r2SCAN gives a neutral Nb_Ta center (site 1 of 2) in HfTa₂Nb₅N₈ (P1, #1) (32-atom simulation cell) a density of states within about 0.4 eV of the Fermi level of 0.247 states/eV per atom.
LDA gives a (100) slab of lanthanum cobalt phosphide oxide (P4/nmm, #129) (3.9-Å-thick slab) (remark: doubtful) a density of states within about 0.2 eV of the Fermi level of 0.545 states/eV per atom.
PBEsol predicts that Rb₂NaYCl₆ (Fm3̄m, #225) has a shear modulus (Hill average) of 10.69 GPa, a Young's modulus (Hill average) of 27.46 GPa, an elastic constant C11 of 45.85 GPa, an elastic constant C12 of 8.86 GPa, an elastic constant C44 of 7.28 GPa and a Poisson's ratio (Hill average) of 0.284.
PBEsol gives a neutral Cu vacancy (4-fold site) in Ba2PdCu3Sb4 (P-4m2) (30-atom cell) a density of states within about 0.4 eV of the Fermi level of 0.410 states/eV per atom.
LDA gives an I_Te center in Fr₂ZnTe₂ (C2/c, #15) (1-in-12 replacement) (remark: doubtful: it includes the strain energy of another functional's geometry) a substitution energy of 0.1 eV.
PET-OMat-S (machine-learned potential) gives MnFe₂Ni (P4mm, #99) a bulk modulus of 89 GPa.
r²SCAN+rVV10 gives a Si_Ge center in Sc₃GeTe₂ (C2/c, #15) (1-in-6 replacement) a substitution energy of 0.4 eV.
MACE-MPA-0+D3(BJ) (machine-learned potential) gives CuAs7PS7Br (P21/c) an energy of formation of -0.2 eV per atom.
r2SCAN predicts that a neutral As vacancy (site 2 of 2) in Sr3Ga2As4 (C2/c) (36-atom cell, from the pure elements) has a defect formation energy of 2.7 eV.
r2SCAN predicts that a (101̄1) slab of Mo₂Al (P3̄m1, #164) (8.8-Å-thick slab) has a surface energy of 2.5 J/m².
HSE03 predicts that a (100) slab of V₃PtN (C2/m, #12) (4.4-Å-thick slab) has a work function of 4.7 eV.
r2SCAN gives a (100) slab of NbFeNi₂ (I4/mmm, #139) (7.2-Å-thick slab) (remark: doubtful) a work function of 4.3 eV.
LDA gives a (010) surface slab of CaMg₂Cu₂ (thickness ≈ 9 Å, indices referred to the ordered cell) a work function of 3.4 eV.
HSE06 gives Ca substituting for La (13-fold site) in Mg4La2RhAg (Amm2) (1 in 8) a substitution energy of 0.3 eV.
SevenNet-l3i5 (machine-learned potential) gives W₃Mo (P4/nmm, #129) a volume of 16 Å³ per atom.
PBEsol gives a neutral Vac_Rb center in ferroelectric RDP (rubidium dihydrogen orthophosphate) (32-atom simulation cell) a net spin moment of the cell of 1 μB and a largest spin moment on one atom of 0.164 μB.